Calculated properties

DFT-r2SCAN gives a (112)-oriented surface of tetragonal AlN4PZn2 [I-4] (remark: may be polar) an E_surf of 2.69 J/m2. DFT-r2SCAN predicts that the (21-30) surface of ScSn2 [P6222] has an E_surf of 0.84 J/m2. DFT-r2SCAN gives a (001)-oriented surface of tetragonal BaLaOs2SSnZr3 [P4/nmm] an E_surf of 0.39 J/m2. r2SCAN+rVV10 predicts that the (1-10) surface of PtSbI [P-1] has an E_surf of 0.35 J/m2.